Computed values

Zr3Te (space group Pm-3m) was studied in r²SCAN, where its DOS near EF (about ±0.2 eV) equals 1.139 states/eV per atom, its direction-averaged ωp equals 4.999 eV and its orientation-averaged ρλ product equals 9.123 10⁻¹⁶ Ω m².